Calculations on Cr₂NbSi (Ama2) (keeping the Ta₂NbSi lattice) with DFT (PBEsol) (remark: doubtful) yield a computed band gap of 0.0 eV.
Calculations on PbGe₆Si (P3m1) with hybrid DFT (HSE06) yield a computed band gap of 0.0 eV.
Calculations on GaAcLi₂Se₃S (Cm) with SCAN+rVV10 yield a computed band gap of 2.4 eV.
Calculations on Li6YLuBi4 (C2/m) with HISS yield a computed band gap of 0.3 eV.
With DFT (LDA), we obtain for RuWV₂Ta₂ (P4mm) a computed band gap of 0.0 eV.
With OFR2, we obtain for Mo₃Ta₅ (Pmm2) a computed band gap of 0.0 eV.
Calculations on Ga₅InB₂As₈ (R3m) with DFT (LDA) yield a computed band gap of 0.0 eV.
Calculations on KB₂BiO₆ (R3̄) (keeping the KB₂SbO₆ lattice) with hybrid DFT (HSE06) yield a computed band gap of 3.4 eV.
With rMGGAC, we obtain for SnPbS₃ (C2/m) (keeping the BaSnS₃ lattice) a computed band gap of 1.1 eV. Experimentally, unstrained SnPbS3 (orthorhombic, Pnma) has a band gap of 1.05 eV.
Calculations on Rb4SSe (P4/mmm) (on the lattice of K4SSe) with DD-RSH-CAM yield a computed band gap of 4.3 eV.
Calculations on CsRbAuBi (Ama2) with CAM-B3LYP yield a computed band gap of 3.6 eV.
Calculations on GaGeSb (P-3m1) with HSE12s+SOC yield a computed band gap of 0.0 eV.
With TASK, we obtain for PtGeSi (P4/nmm) a computed band gap of 0.0 eV.
Calculations on Sn₃Zn₄GeN₈ (P1) (under 15 GPa) with optPBE-vdW yield a computed band gap of 0.9 eV.
Calculations on V2MnFeRu4 (I4/mmm) with r²SCAN+rVV10 yield a computed band gap of 0.0 eV.
With hybrid DFT (HSE06), we obtain for GaIrLa₂Sb (P4/mmm) (keeping the La₂CoGaSb lattice) a computed band gap of 0.0 eV.